Formula; Case; Method; Remark; Hirshfeld magnetic moment of Zr [μB]; Total magnetic moment [μB]
one Zr adatom on free-standing monolayer 1H-MoS2 with a 21.8° pentagon-heptagon tilt boundary containing S-S bonds; at its deepest site; r²SCAN+rVV10; the spin state depends on the k-mesh; 0.06; 4
Zr adatom on free-standing N-doped monovacancy graphene, with the 3 atoms around the C vacancy replaced by N; at the transition state for passing through; r²SCAN+rVV10; the spin state depends on the k-mesh; 0.70; 0.99
Zr (single atom) / free-standing pristine 1L 1T-SnS2; at its deepest site; r²SCAN+rVV10; the spin state depends on the k-mesh; 0.00; 0